DFT results

According to AMSET without the carriers' screening of phonons (r²SCAN's bands fitted to HSE06's, with spin-orbit coupling), stannite Cu2ZnSiTe4 (temperature: 600, bands: hse06, carriers: electrons, doping: 19) has a POP share of the total electron scattering rate at 600 K (pure crystal) of 81 %, a polar optical phonon scattering rate of electrons in the pure crystal at 600 K of 26.4 per ps and an AMSET thermopower at n = 10¹⁹ cm⁻³ and T = 600 K of -282 μV/K. At the r²SCAN+rVV10 level, the (012) surface plane of K5InSe4 (space group No. 11) shows a surface energy of 0.33 J m-2. According to r²SCANh, BaCaTaN3 (space group No. 9) has a calculated band gap Eg of 3.36 eV. At the Boltzmann equation in r²SCAN level, BaMn2As2 (space group No. 139) (temperature: 300) shows a mean phonon Γ/ω (r2SCAN, 300 K) of 1.2 % and a fractional contribution of intermode tunnelling to κph at T = 300 K from the phonon Boltzmann equation in r2SCAN of 1.93 %.